Calculated properties

We ran r²SCAN on FeLa4OS6 (P6_3mc) and found that its calculated band gap is 0.78 eV.